Calculations on LiV2O4 (P2_1/m) with DFT (PBE) yield a mean density of states in a window of roughly ±0.4 eV centred on E_F of 0.510 states/eV per atom, a spin polarization around the Fermi energy of 91.25 % and a largest atomic spin magnetic moment of 1.397 μB.
Calculations on ReMoSe4 (P-3m1) with vdW-DF-C09 yield a mean density of states in a window of roughly ±0.4 eV centred on E_F of 0.463 states/eV per atom.
Calculations on Fe5Co6Pt2Ni (P4mm) with optB88-vdW yield a mean density of states in a window of roughly ±0.4 eV centred on E_F of 0.916 states/eV per atom, a spin polarization around the Fermi energy of -47.34 % and a largest atomic spin magnetic moment of 2.690 μB.
With GFN1-xTB (tight binding), we obtain for TaNb3Se8 (P2/m) ((100)-plane biaxial strain: +0.5%) a mean density of states in a window of roughly ±0.4 eV centred on E_F of 1.243 states/eV per atom, an energy relative to the unstrained structure of 0.494 meV per atom and an average of the two in-plane principal stresses (tension taken as positive) of 0.638 GPa.
Calculations on LuLaRu6Si4 (P6/mmm) ((0001)-plane biaxial strain: -3%) with DFT (PBE) yield a mean density of states in a window of roughly ±0.4 eV centred on E_F of 0.842 states/eV per atom.
With DFT (PBEsol), we obtain for VO2 (I4/mmm) a mean density of states in a window of roughly ±0.4 eV centred on E_F of 0.481 states/eV per atom and a spin polarization around the Fermi energy of 52.36 %.
Calculations on MgAu2P (Pnma) (on the lattice of MgNi2P) with revPBE yield a mean density of states in a window of roughly ±0.4 eV centred on E_F of 0.278 states/eV per atom.
Calculations on a freestanding sheet of Cl with MS2 yield a mean density of states in a window of roughly ±0.4 eV centred on E_F of 0.399 states/eV per atom.